Computed values

r2SCAN ΔSCF on r2SCAN+rVV10 geometries gives a C atom (in C4H12NSi; bonded to 3 H and Si; C-Si 1.91 Å) of reacted SiMe3(NMe2) (split into C4H12NSi (on Mo) and CH3 (on Mo)) on bare Mo(110) (coverage 0.89 per nm²) (remark: its lab check passed, but had no case like this; other products may be lower) a C 1s core-level binding energy relative to EF (calibrated against one experimental peak) of 284.01 eV. PBEsol ΔSCF on r2SCAN+rVV10 geometries predicts that a C atom (in C2H7AlN; bonded to 2 H, C and Al) of the adsorbed product of the step O-AlEt2* + NH3 → O-AlEt(NH2)* + C2H6 (earlier: AlEt3 monomer binds at O-H and loses Et as C2H6) on α-cristobalite SiO2(101) with 4.9 single silanols per nm² (coverage 0.61 per nm²) (remark: its lab check passed, but had no case like this; the product may have lower forms) has a C 1s core-electron binding energy (CEBE) from the adsorbate-free substrate's vacuum level on a scale anchored to one measured line of 289.11 eV. r2SCAN ΔSCF on r2SCAN+rVV10 geometries predicts that a C atom (bonded to 3 H and C) of intact adsorbed EtOH on uncovered (111) face of aluminum (adsorption density 0.91 nm⁻²) (remark: its lab check passed, but had no case like this; the hole is probably overscreened in this small cell) has a C 1s core-level binding energy relative to EF (calibrated against one experimental peak) of 286.10 eV. RPBE ΔSCF on r2SCAN+rVV10 geometries gives a C atom (in CO; bonded to O, and to 4 W of the surface) of reacted tricarbonyl(1,3-cyclohexadiene)ruthenium (split into C8H8O2Ru (on W) and CO (on W)) on uncovered (110) face of tungsten (adsorption density 0.88 nm⁻²) (remark: its lab check passed, but had no case like this; other products may be lower) a C 1s core-level binding energy relative to EF (calibrated against one experimental peak) of 284.75 eV. PBEsol ΔSCF on r2SCAN+rVV10 geometries predicts that a C atom (bonded to 2 H and C, and to 2 Ru of the surface) of intact adsorbed C2H4 on bare RuAl(110) surface (adsorption density 1.00 nm⁻²) (remark: its lab check passed, but had no case like this) has a C 1s core-level binding energy relative to EF (calibrated against one experimental peak) of 284.58 eV. HSE06 ΔSCF on r2SCAN+rVV10 geometries gives a C atom (bonded to 2 H, C and Al; one of 3 alike) of intact adsorbed AlEt3 on OH-terminated amorphous InGaZnO4 (6.9 OH nm⁻²) (adsorption density 0.86 nm⁻²) (remark: its lab check passed, but had no case like this; one small patch, and a learned potential made the glass; the surface is metastable, as it has a lower form; at best metastable, as a reacted form is lower) a C 1s core-electron binding energy (CEBE) from the adsorbate-free substrate's vacuum level on a scale anchored to one measured line of 287.91 eV. PBEsol ΔSCF on r2SCAN+rVV10 geometries predicts that a C atom (bonded to H and 2 C, and to N of the surface) of intact adsorbed pyridine on bare β-Si3N4(0001) (coverage 0.67 per nm²) (remark: its lab check passed, but had no case like this; the surface is metastable, as it has a lower form) has a C 1s core-electron binding energy (CEBE) from the adsorbate-free substrate's vacuum level on a scale anchored to one measured line of 291.64 eV. r2SCAN ΔSCF on r2SCAN+rVV10 geometries predicts that a C atom (bonded to 3 H and C; one of 2 alike) of intact adsorbed HNEt2 on OH-terminated amorphous Al2O3 (7.2 OH nm⁻²) (adsorption density 0.90 nm⁻²) (remark: one small patch, and a learned potential made the glass; the surface is metastable, as it has a lower form) has a C 1s core-electron binding energy (CEBE) from the adsorbate-free substrate's vacuum level on a scale anchored to one measured line of 290.38 eV. r2SCAN ΔSCF on r2SCAN+rVV10 geometries predicts that a C atom (in C2H5; bonded to 2 H and C, and to Si of the surface) of reacted C2H4 (turned into C2H5 (with H from the slab, on Si)) on Si(110), with one H on each top Si atom (coverage 0.80 per nm²) (remark: other products may be lower) has a C 1s core-electron binding energy (CEBE) from the adsorbate-free substrate's vacuum level on a scale anchored to one measured line of 288.57 eV. RPBE ΔSCF on r2SCAN+rVV10 geometries predicts that a C atom (in C9H9O3Ru; bonded to 2 H, C and Ru) of the adsorbed product of the step Ru(dmbd)(CO)3 → C9H9O3Ru* + H* (Ru(dmbd)(CO)3 dissociates at a C-H bond of one of the diene's methyls; dmbd = 2,3-dimethylbutadiene) on uncovered (0001) face of ruthenium (adsorption density 0.99 nm⁻²) (remark: its lab check passed, but had no case like this; the product may have lower forms) has a C 1s core-level binding energy relative to EF (calibrated against one experimental peak) of 284.25 eV. HSE06 ΔSCF on r2SCAN+rVV10 geometries predicts that a C atom (bonded to 2 O and C, and to N of the surface) of intact adsorbed acetic acid on aminated monoclinic HfO2(001), with 3.8 bridging NH2 and 3.8 bridging OH per nm² (coverage 0.95 per nm²) (remark: its lab check passed, but had no case like this; the surface is metastable, as it has a lower form; at best metastable, as a reacted form is lower; a bond of the surface opens) has a C 1s core-electron binding energy (CEBE) from the adsorbate-free substrate's vacuum level on a scale anchored to one measured line of 293.72 eV. RPBE ΔSCF on r2SCAN+rVV10 geometries predicts that a C atom (in C14H17Ru; bonded to H, 2 C and Ru, and to Ir of the surface) of the adsorbed product of the step Ru(EtCp)2 → C14H17Ru* + H* (Ru(EtCp)2 dissociates at a C-H bond of an ethyl's CH3) on uncovered (111) face of iridium (adsorption density 0.98 nm⁻²) (remark: its lab check passed, but had no case like this; the product may have lower forms) has a C 1s core-level binding energy relative to EF (calibrated against one experimental peak) of 284.55 eV. RPBE ΔSCF on r2SCAN+rVV10 geometries gives a C atom (in C8H21N2Si; bonded to N and 3 C; C-N 1.48 Å, C-C 1.52 to 1.53 Å) of reacted SiH2(NHtBu)2 (split into C8H21N2Si (on Co and Si) and H (on Co and Si)) on uncovered (111) face of CoSi2 with a terminal silicon–cobalt–silicon trilayer (adsorption density 0.91 nm⁻²) (remark: its lab check passed, but had no case like this; other products may be lower; the hole is probably overscreened in this small cell; a charge-transfer final state, so the main line may lie higher) a C 1s core-level binding energy relative to EF (calibrated against one experimental peak) of 286.17 eV. PBEsol ΔSCF on r2SCAN+rVV10 geometries gives a C atom (bonded to 2 H and 2 C) of intact adsorbed EtCOOH on bare C54-TiSi2(001) (coverage 0.64 per nm²) (remark: its lab check passed, but had no case like this; the thin slab distorts; the surface is metastable, as it has a lower form; a bond of the surface opens) a C 1s core-level binding energy relative to EF (calibrated against one experimental peak) of 285.69 eV. r2SCAN ΔSCF on r2SCAN+rVV10 geometries gives a C atom (bonded to 2 O and C) of gaseous propionic acid (EtCOOH) (free molecule) a C 1s XPS binding energy on the vacuum scale with single-line experimental calibration of 294.97 eV, a C 1s XPS peak shift in binding energy, referenced to C with 4 bonded H neighbours in CH4 vapour of 4.13 eV, a C 1s initial-state shift vs. C bound to 4 H in CH4(g) of 4.26 eV and a final-state term of ΔBE(C 1s) vs. gas-phase CH4 (reference C bonded to 4 H) of -0.13 eV. PBEsol ΔSCF on r2SCAN+rVV10 geometries gives a C atom (in CH3O; bonded to 3 H and O, and to La of the surface) of reacted MeOH (split into CH3O (on La) and H (on La and O)) on La2O3(0001) (hexagonal phase, clean surface) (adsorption density 0.83 nm⁻²) (remark: its lab check passed, but had no case like this; other products may be lower; a little less sure, as it converged slowly) a C 1s core-electron binding energy (CEBE) from the adsorbate-free substrate's vacuum level on a scale anchored to one measured line of 290.73 eV.